Computed values

## Mg3HfIr4 (space group P4/mmm), (111) surface
r²SCAN results
surface energy σ: 2.29 J/m^2

## Nb3Au2 (space group I4/mmm), (110) surface
r²SCAN results
surface energy σ: 1.80 J/m^2